DFT results

compound; system; functional; remark; log10 of the uptake rate on oxidised Cu over that on SiO2 (250 °C)
Cu2O(100) with 5.6 bridging OH per nm² (a model of copper's native oxide) versus amorphous SiO2 with 4.1 OH per nm²; "initial uptake of MoCl5 after the inhibitor (dimethylamino)trimethylsilane (100 Pa; a full layer wherever it stays), precursor at 10 Pa"; transition-state theory on rev-vdW-DF2//r2SCAN+rVV10 (no better than guessing on published processes); "this method missed its lab check on sticking probabilities; first steps on ideal surfaces, not a film's selectivity; one patch of a glass that a learned potential made; the slab has a lower form; this approach missed its lab check on selectivity; uptake on oxidised Cu is rough"; -2.1